According to r2SCAN, CaGeIrO6 (P-31c) has an elastic constant C11 of 268 GPa, an elastic constant C12 of 126 GPa, an elastic constant C13 of 68.4 GPa, an elastic constant C33 of 124 GPa, an elastic constant C44 of 50.6 GPa and an elastic constant C15 of 15.3 GPa.

At the r2SCAN level, V2Cr4C3P3 (C2/c) shows a N(E_F) of 0.50 per eV per atom.

At the r²SCAN+rVV10 level, C9H14N2O6 (P2_1) shows an electron mass parallel to the a-axis of 3.1 m₀ and a conduction-band effective mass along b of 44 m₀.

At the r2SCAN level, Zr4Au3 (I4/mmm) (remark: metallic, and in good metals electrons carry most of the heat) shows a Pugh ratio (K/G) of 2.46, a v_l of 4.27 km/s, a transverse elastic wave velocity v_t of 2.19 km/s, a Debye-averaged speed of sound of 2.45 km/s, a T_Debye of 267 K and an amorphous limit of the lattice thermal conductivity of 0.64 W/m-K.